Computed values

According to RPBE//r²SCAN+rVV10, the reaction SiHMe3 → SiMe3* + H* (dissociative adsorption) on clean Ru(0001) (1.01 nm² simulation cell) (remark: not checked against measurements) has a reaction energy ΔE, separated reactants → product of -0.33 eV.
According to RPBE//rev-vdW-DF2, the reaction Mo((CH3)3CN)* → Mo* + (CH3)3CN* on Mo(110) (remark: this method puts whole depositions too far uphill; a bond is so stretched that an adsorbate may be little more than its pieces; a ligand is bound by another atom than usual) has a ΔE of reaction with adsorbates at infinite separation of -0.23 eV.
According to optB88-vdW//r²SCAN+rVV10, the reaction GeH4 → GeH3* + H* (with the H going to the surface's O, opening one of the surface's Si-O bonds) on amorphous SiO2 surface bearing 4.1 OH groups per nm² (1.45 nm² periodic slab model) (remark: not checked against measurements; one patch of a glass that a learned potential made; the reference surface relaxed to a lower form; the slab has a lower form) has a reaction energy from the separated reactants to the adsorbed products of 0.45 eV.